fluorinated bixbyite In2O3(111), with 3.4 bridging F per nm², after adsorbing 3.4 HF per nm², 1.78 nm² cell
functional: r²SCAN+rVV10
remark: a rebuilt layer, which a real surface needn't reach; from a provisional projection
back-bond strength as mean ICOHP before modification, O–In bonds that stay intact at surface O bonding to 1 added H: -4.19 eV
mean ICOHP of the intact O–In back bonds after modification, for surface O bonded to 1 added H: -3.24 eV

clean InP(110) surface after uptake of 20.4 F atoms/nm², lateral cell area of 1.47 nm²
functional: r²SCAN+rVV10
remark: a rebuilt layer, which a real surface needn't reach; from a provisional projection
back-bond strength as mean ICOHP before modification, P–In bonds that stay intact at surface P bonding to 4 added F: -5.07 eV
mean ICOHP of the intact P–In back bonds after modification, for surface P bonded to 4 added F: -3.98 eV